First-principles data

According to DFT (PBEsol), a carbon-for-oxygen substitution (C$_{O}$) (next to 1 Ge) in Bi$_2$Ge$_3$O$_9$ (P6$_3$/m) (1 of 18 replaced) has a net spin moment of the cell of 2 μB and a largest spin moment on one atom of 0.970 μB.